DFT results

LiPuCl6 in P-31m by r2SCAN+rVV10 -> total magnetic moment per atom 0.00 μB per atom
C8H16CoO12 in P-1 by r2SCAN+U+rVV10 -> total magnetic moment per atom 0.00 μB per atom
FeCoAl2 in Pmma by DFT (r2SCAN) -> total magnetic moment per atom 0.00 μB per atom
RbSrUCl6 in P-31c by r2SCAN+U -> total magnetic moment per atom 0.33 μB per atom
CoPtB in Fdd2 by DFT (r2SCAN) -> total magnetic moment per atom 0.25 μB per atom
AuCrGeS3 in Cmcm by DFT (r2SCAN) -> total magnetic moment per atom 0.00 μB per atom
Ni3FeSn2(PO4)6 in R3 by r2SCAN+U -> total magnetic moment per atom 0.06 μB per atom
C8H16Cl2O4Pu in P-1 by r2SCAN+rVV10 -> total magnetic moment per atom 0.06 μB per atom
Mn3Te2Se2 in C2/m by DFT (r2SCAN) -> total magnetic moment per atom 0.00 μB per atom
Li4US4 in C2/m by DFT (r2SCAN) -> total magnetic moment per atom 0.00 μB per atom
Gd3Ta2N6 in I4/mmm by DFT (r2SCAN) -> total magnetic moment per atom 0.00 μB per atom
Cs3Cu2O4 in Cmcm by DFT (r2SCAN) -> total magnetic moment per atom 0.00 μB per atom